Computed values

formula, symmetry, method, result
rhombohedral RbK2UBr6, "R3, No. 146", r²SCAN+U, uranium site moment 2.79 μ_B
Sc2Rh4Pd2B, I4/mmm, r²SCAN, scandium site moment -0.04 μ_B; rhodium site moment 0.23 μ_B; palladium site moment 0.14 μ_B
cubic Mg6CrO8, "Fm-3m, No. 225", r²SCAN+U, chromium site moment 1.69 μ_B
rhombohedral Ti4VS8, "R-3m, No. 166", r²SCAN, vanadium site moment 2.10 μ_B
MgTaF6, C2/m, r²SCAN, tantalum site moment 0.40 μ_B
Ni5CoS8, F-43m, r²SCAN, cobalt site moment 1.81 μ_B
CsPuVS4, P21/m, r²SCAN+rVV10, plutonium site moment 4.76 μ_B; vanadium site moment 0.89 μ_B
Ni6IrPt, P4/mmm, r²SCAN, iridium site moment 0.81 μ_B; platinum site moment 0.31 μ_B
cubic KLi4Zn3F12, "Im-3, No. 204", r²SCAN, zinc site moment 0.11 μ_B; fluorine site moment 0.06 μ_B
Mn6Ni16As7, Fm-3m, r²SCAN, manganese site moment 3.93 μ_B
trigonal NaAgMoBr6, "P-31c, No. 163", r²SCAN+U+rVV10, molybdenum site moment 1.69 μ_B
cubic AuCr2Te4, "Fd-3m, No. 227", r²SCAN+rVV10, gold site moment -0.07 μ_B; chromium site moment 3.10 μ_B; tellurium site moment -0.16 μ_B
cubic Ra2CeIrO6, "Fm-3m, No. 225", r²SCAN, cerium site moment -0.06 μ_B; iridium site moment 0.48 μ_B; oxygen site moment 0.06 μ_B
monoclinic Ni3Rh3Ir2, "C2/m, No. 12", r²SCAN, iridium site moment 0.24 μ_B
Rb2TiVS4, Fddd, r²SCAN+rVV10, titanium site moment 0.57 μ_B; vanadium site moment 1.78 μ_B; sulfur site moment -0.04 μ_B
tetragonal Na2MoF6, "P42/mnm, No. 136", r²SCAN+U, molybdenum site moment 1.11 μ_B
tetragonal Sr5Cu2Ga, "I4/mcm, No. 140", r²SCAN, gallium site moment -0.07 μ_B
monoclinic EuLu2F8, "C2/m, No. 12", r²SCAN, europium site moment 6.82 μ_B
hexagonal CeAuIn, "P-62m, No. 189", r²SCAN, cerium site moment 1.04 μ_B
FeNi3Pd6, P21/m, r²SCAN, iron site moment 3.46 μ_B
Li2CdMnF6, R3, r²SCAN+U, manganese site moment 4.24 μ_B
Sc4FeAu3, P4/mmm, r²SCAN, iron site moment 2.41 μ_B
tetragonal Sr2LaFe2O7, "I4/mmm, No. 139", r²SCAN+U, iron site moment 3.73 μ_B
orthorhombic Mg30MnFeO32, "Pmmm, No. 47", r²SCAN+U, manganese site moment 4.19 μ_B; iron site moment -3.44 μ_B